Computed values

HSE06@PBE run on YNbO4 (P2/c) finished: calculated direct gap Eg,dir = 5.774 eV; vs experiment: YNbO4 (C2/c): band gap 4.1 eV
DFT-PBE run on (110)-oriented lithium metagallate surface (P4/mmm), film thickness 6.4 Å finished: ionization energy = 5.58 eV
DFT (r2SCAN) run on AlB3N4 (P-43m) finished: E_form = -1.09 eV atom⁻¹
DFT-PBEsol run on (11-20)-oriented B2CS surface (R3m), film thickness 5.8 Å finished: E_vac − E_CBM = 4.20 eV